Computed values

DFT-HSE06 run on GaN (gallium nitride), Mn_{Ga}–Si_{Ga} complex, charge +1, spin 2, about Cs symmetry, nucleus: Mn with 4 N at 1.94 to 2.09 Å, part of the defect and with the most spin (remark: not checked against measurements) finished: manganese-55 quadrupolar coupling constant = 49.4 MHz, EFG asymmetry parameter η = 0.49